Compound  System  Functional  log10 k (k in s⁻¹) at 100 °C  log10 k (k in s⁻¹) at 200 °C  log10 k (k in s⁻¹) at 300 °C  log10 k (k in s⁻¹) at 400 °C
bare Al(111) surface  reaction Et* → CH2=CH2* + H* (ligand's decomposition on a metal; following C2H6 → Et* + H), 1.10 nm² cell  transition-state theory on rev-vdW-DF2//r2SCAN+rVV10  -4.6  -0.9  1.6  3.3